DFT results

Si: silicon with 2 C and 1 O added, and 1 Si removed, structure 22f182
functional: PBEsol
energy from the start: -0.16 eV

HfO2: the (−111) surface of monoclinic HfO2 with 3 F, 1 O and 2 H added, structure f59f0e
functional: PBEsol
energy from the start: -1.02 eV

SiC: 4H-SiC with 2 C added, structure f4bc42
functional: DFT-r2SCAN
energy from the start: -5.18 eV

Al2O3: α-Al2O3 with 1 O and 4 H added, in charge state +2, structure 4843d8
functional: PBEsol
energy from the start: -2.36 eV

BN: monolayer hexagonal BN with 3 C added and 1 N removed, structure ec8055
functional: DFT-r2SCAN
energy from the start: -0.94 eV

GaN: the GaN(10−10) surface with 2 N and 4 H added, structure 03b19a
functional: DFT-r2SCAN
energy from the start: -1.36 eV

SiO2: α-quartz with 1 Al, 1 N and 1 H added, and 2 O and 1 Si removed, in charge state +2, structure 86d9e9
functional: PBEsol
energy from the start: -0.45 eV